Calculated properties

Calculations on Pd9Co4Fe3V2 [P4/mmm, tetragonal] with DFT-r2SCAN (remark: the magnetic order is undecided) yield a maximum atomic magnetic moment μ_max of 3.06 μB, a spontaneous magnetization of 0.71 T, an absolute spin polarisation at the Fermi level of 54 % and an energy change from FM to the most stable non-FM ordering of 4 meV per magnetic atom.
With DFT-r2SCAN, we obtain for Bi3NiBa5 [P63/mcm, hexagonal] (remark: the magnetic order is undecided) a maximum atomic magnetic moment μ_max of 0.92 μB, a spontaneous magnetization of 0.03 T, an absolute spin polarisation at the Fermi level of 76 % and an energy change from FM to the most stable non-FM ordering of 0.6 meV per magnetic atom.
Calculations on Cu16La7PbO32 [P1, triclinic] with DFT-HSE06 (remark: the magnetic order is undecided) yield a maximum atomic magnetic moment μ_max of 0.71 μB, a spontaneous magnetization of 0.02 T and an energy change from FM to the most stable non-FM ordering of -2 meV per magnetic atom.
Calculations on MnLiKAs2O6 [P21, monoclinic] with r2SCAN+U yield a maximum atomic magnetic moment μ_max of 4.06 μB, a spontaneous magnetization of 0.00 T and an energy change from FM to the most stable non-FM ordering of -3 meV per magnetic atom.
Calculations on La2CuRhO6 [P21/c] with DFT-r2SCAN yield a maximum atomic magnetic moment μ_max of 0.79 μB, a spontaneous magnetization of 0.19 T and an energy change from FM to the most stable non-FM ordering of 28 meV per magnetic atom.
Calculations on V2Mn3O10 [C2/m, monoclinic] with r2SCAN+rVV10 yield a maximum atomic magnetic moment μ_max of 3.15 μB, a spontaneous magnetization of 0.00 T and an energy change from FM to the most stable non-FM ordering of -6 meV per magnetic atom.
With r2SCAN+rVV10, we obtain for In4Co3Cs [R-3m, rhombohedral] (remark: the magnetic order is undecided) a maximum atomic magnetic moment μ_max of 1.72 μB, a spontaneous magnetization of 0.29 T, an absolute spin polarisation at the Fermi level of 23 % and an energy change from FM to the most stable non-FM ordering of 0.0 meV per magnetic atom.
With DFT-r2SCAN, we obtain for FeRuGe3 [P-4c2] a maximum atomic magnetic moment μ_max of 0.90 μB and an energy change from FM to the most stable non-FM ordering of -7.6 meV per magnetic atom.